DFT results

NiAuTe4 [P2/m]; r²SCAN; cell length a: 5.324 Å; unit-cell parameter b: 3.998 Å; lattice parameter c: 7.375 Å
MgHf5N6 [C2/m]; r²SCAN; cell length a: 5.491 Å; unit-cell parameter b: 9.519 Å; lattice parameter c: 5.495 Å; mass density: 12.28 g/cm^3; ⟨dNN⟩: 2.223 Å; angle β between the conventional lattice vectors a and c: 109.5 °
HfZrNbN3 [P-6m2]; r²SCAN; cell length a: 3.096 Å; lattice parameter c: 16.49 Å
Ba4CaTa3O12 [Im-3m]; r²SCAN; cell length a: 8.318 Å
antiperovskite Ca3SnO, substitutional Ba on the Ca site (Ba_Ca), 1 in every 21 substituted; r²SCAN; cell length a: 4.855 Å; doped-site bond distance d_avg, averaged over the 2 nearest neighbours: 2.625 Å; ΔV_atom/V_atom: 2.342 %
Sr2Pd4Sn3As [P-4m2]; r²SCAN; cell length a: 4.634 Å; lattice parameter c: 10.56 Å
IrNi3 [P4/mmm]; r²SCAN; cell length a: 2.589 Å; lattice parameter c: 6.970 Å; mass density: 13.09 g/cm^3; ⟨dNN⟩: 2.499 Å; minimum nearest-neighbour distance: 2.470 Å
SrNiCuZn [R3m], substitutional Li on the Zn site (Li_Zn), 1 in every 8 substituted; r²SCAN; cell length a: 4.190 Å; lattice parameter c: 15.71 Å; doped-site bond distance d_avg, averaged over the 6 nearest neighbours: 2.453 Å; ΔV_atom/V_atom: 0.192 %
ordered Hg0.5Zn0.5Se [P-4m2], substitutional As on the Se site (As_Se), 1 in every 16 substituted; r²SCAN; cell length a: 4.146 Å; lattice parameter c: 6.011 Å; doped-site bond distance d_avg, averaged over the 4 nearest neighbours: 2.473 Å; ΔV_atom/V_atom: -0.306 %
ordered Hf0.5Zr1.5C [P-3m1], substitutional Ta on the Hf site (Ta_Hf), doped with 25% tantalum; r²SCAN; cell length a: 6.608 Å; lattice parameter c: 5.385 Å; doped-site bond distance d_avg, averaged over the 3 nearest neighbours: 2.176 Å; ΔV_atom/V_atom: -1.290 %
Ge6SSeTe4 [P1], substitutional As on the Se site (As_Se), 1 in every 4 substituted; PBEsol; cell length a: 4.040 Å; unit-cell parameter b: 7.033 Å; lattice parameter c: 11.02 Å; doped-site bond distance d_avg, averaged over the 6 nearest neighbours: 2.725 Å; ΔV_atom/V_atom: -0.950 %
CaGe2O5 [Pbam], substitutional Si on the Ge site (Si_Ge) (5-fold site), 1 in every 8 substituted; r²SCAN; cell length a: 7.270 Å; unit-cell parameter b: 8.248 Å; lattice parameter c: 5.702 Å; doped-site bond distance d_avg, averaged over the 5 nearest neighbours: 1.752 Å; ΔV_atom/V_atom: -1.498 %
ε-TiO, substitutional Zn on the Ti site (Zn_Ti) (6-fold site), 1 in every 18 substituted; r²SCAN; cell length a: 4.989 Å; lattice parameter c: 2.868 Å; doped-site bond distance d_avg, averaged over the 6 nearest neighbours: 2.133 Å; ΔV_atom/V_atom: 0.450 %
ZrCo6Ge6 [Immm], substitutional Si on the Ge site (Si_Ge) (site 3 of 3), 1 in every 12 substituted; r²SCAN; cell length a: 5.023 Å; unit-cell parameter b: 7.650 Å; lattice parameter c: 8.666 Å; doped-site bond distance d_avg, averaged over the 6 nearest neighbours: 2.368 Å; ΔV_atom/V_atom: -0.761 %
beta-InSe [P63/mmc], substitutional Nb on the In site (Nb_In), 1 in every 16 substituted; r²SCAN+D3(BJ); cell length a: 4.021 Å; lattice parameter c: 16.93 Å; doped-site bond distance d_avg, averaged over the 4 nearest neighbours: 2.610 Å; ΔV_atom/V_atom: -0.578 %
Ti7Sn4 [R-3m]; r²SCAN; cell length a: 5.701 Å; lattice parameter c: 22.20 Å; mass density: 6.456 g/cm^3; ⟨dNN⟩: 2.786 Å; minimum nearest-neighbour distance: 2.698 Å
Gd7RuI12 [R-3], substitutional La on the Gd site (La_Gd) (6-fold site), 1 in every 14 substituted; PBEsol; cell length a: 15.48 Å; lattice parameter c: 10.63 Å; doped-site bond distance d_avg, averaged over the 6 nearest neighbours: 3.171 Å; ΔV_atom/V_atom: -0.106 %
ScBi2InO6 [R3], substitutional Cd on the Sc site (Cd_Sc), doped with 14.3% cadmium; r²SCAN; cell length a: 5.813 Å; lattice parameter c: 14.53 Å; doped-site bond distance d_avg, averaged over the 6 nearest neighbours: 2.301 Å; ΔV_atom/V_atom: 0.255 %
MnFe2Al [I4/mmm], substitutional Cu on the Fe site (Cu_Fe), 1 in every 16 substituted; PBEsol; cell length a: 3.968 Å; lattice parameter c: 5.610 Å; doped-site bond distance d_avg, averaged over the 8 nearest neighbours: 2.450 Å; ΔV_atom/V_atom: 0.828 %
TiPd3Zn2 [P4/mmm]; r²SCAN; cell length a: 2.879 Å; lattice parameter c: 10.44 Å; mass density: 9.554 g/cm^3; ⟨dNN⟩: 2.658 Å; minimum nearest-neighbour distance: 2.634 Å
rhombohedral Bi2Te3 [R-3m], substitutional Si on the Te site (Si_Te) (6-fold site), 1 in every 21 substituted; r²SCAN+D3(BJ); cell length a: 4.367 Å; lattice parameter c: 30.94 Å; doped-site bond distance d_avg, averaged over the 6 nearest neighbours: 2.999 Å; ΔV_atom/V_atom: -2.647 %
V2CS2 [P-3m1]; r²SCAN+D3(BJ); cell length a: 3.045 Å; lattice parameter c: 8.328 Å; mass density: 4.422 g/cm^3; ⟨dNN⟩: 2.179 Å; mean spacing of neighbouring layers: 8.328 Å
RbCrSnSe4 [Pm]; r²SCAN; cell length a: 6.534 Å; unit-cell parameter b: 3.850 Å; lattice parameter c: 8.550 Å
Y6SiS5 [C2/m], substitutional In on the Y site (In_Y) (site 1 of 2), 1 in every 18 substituted; r²SCAN; cell length a: 6.886 Å; unit-cell parameter b: 11.94 Å; lattice parameter c: 6.870 Å; doped-site bond distance d_avg, averaged over the 6 nearest neighbours: 2.936 Å; ΔV_atom/V_atom: 1.484 %